## hexagonal Sr3IrN3 in P6_3/m
r2SCAN+D3(BJ) results
formation enthalpy: -0.70 eV/atom

## orthorhombic TiNiSi
r2SCAN results
formation enthalpy: -0.87 eV/atom

## hexagonal Mg2Ga in P-62m
LDA results
remark: doubtful: it includes the strain energy of another functional's geometry
formation enthalpy: -0.16 eV/atom
lab value: Mg2Ga (P-62c): formation enthalpy -0.0941 eV/atom (derived from measured fusion and liquid mixing enthalpies, fusion and mixing calorimetry)

## TaTiPtAl3 in P63mc
LDA results
remark: doubtful: it includes the strain energy of another functional's geometry
formation enthalpy: -0.63 eV/atom

## monoclinic LaY3Te4O4 in C2
r2SCAN results
formation enthalpy: -2.53 eV/atom

## orthorhombic Al4PAsSb2 in Amm2
OFR2 results
formation enthalpy: -0.35 eV/atom

## rhombohedral KInH in R-3m
HSE06 results
remark: doubtful: it includes the strain energy of another functional's geometry
formation enthalpy: -0.19 eV/atom

## tetragonal Cs2IrCl4Br2 in I4/mmm
SCAN+rVV10 results
remark: doubtful: it includes the strain energy of another functional's geometry
formation enthalpy: -1.44 eV/atom